PtCd2Zn (Pmm2) / PBE / density of states within about 0.4 eV of the Fermi level 0.341 states/eV per atom
Ag2PdSn (No. 31) / r2SCAN / density of states within about 0.4 eV of the Fermi level 0.328 states/eV per atom
face-centered cubic La / PBE+D3 / density of states within about 0.4 eV of the Fermi level 1.614 states/eV per atom
HfTiC2 (P4/mmm) / PBE / density of states within about 0.4 eV of the Fermi level 0.159 states/eV per atom
NiVPt (P4/nmm), 1 + 1 superlattice / PBEsol / density of states within about 0.4 eV of the Fermi level 1.131 states/eV per atom / spin polarisation near the Fermi level 25.48 % / largest spin moment on one atom 0.438 μB
TiZrN2 (No. 187) / PBE / density of states within about 0.4 eV of the Fermi level 0.311 states/eV per atom
In2Al2PNSb2 (No. 156), superlattice, 1/1 stacking / PBE / density of states within about 0.4 eV of the Fermi level 0.157 states/eV per atom
NbSSe (No. 187) / SCAN (remark: doubtful) / density of states within about 0.4 eV of the Fermi level 0.669 states/eV per atom
HfTaNbC3 (No. 156) / PBE / density of states within about 0.4 eV of the Fermi level 0.278 states/eV per atom
SrPtAl (No. 187) / PBEsol / density of states within about 0.4 eV of the Fermi level 0.602 states/eV per atom
IrPtNi2GeSi3 (Pm), 1 + 1 superlattice / WC / density of states within about 0.4 eV of the Fermi level 0.265 states/eV per atom
Ta2Mo2CN (No. 10) / revPBE / density of states within about 0.4 eV of the Fermi level 0.501 states/eV per atom